crystal & symmetry & system & method & calculated band gap [eV] \\
\hline
InZn$_{2}$AgSe$_{4}$ & I$\bar{4}$2m & biaxially strained by -1.5% in the (001) plane & HSE06 & 1.46 \\